Calculated properties

Formula  Space group  Method  Result
orthorhombic TlBa2LaCu2O7  Pmm2, #25  r2SCAN+U  Cu–O nearest-neighbor distance 1.97 Å; Tl–O nearest-neighbor distance 2.11 Å; La–O nearest-neighbor distance 2.52 Å; Ba–O nearest-neighbor distance 2.62 Å
orthorhombic PdCu5Au6  Immm, #71  DFT-r2SCAN  Cu–Au nearest-neighbor distance 2.65 Å; Pd–Au nearest-neighbor distance 2.78 Å
Ra3Fe2O6  I4/mmm  r2SCAN+U  Fe–O nearest-neighbor distance 1.88 Å; Ra–O nearest-neighbor distance 2.82 Å
monoclinic CsRbAg2HfSe4  P2, #3  r2SCAN+rVV10  Hf–Se nearest-neighbor distance 2.53 Å; Ag–Se nearest-neighbor distance 2.67 Å; Rb–Se nearest-neighbor distance 3.55 Å; Cs–Se nearest-neighbor distance 3.68 Å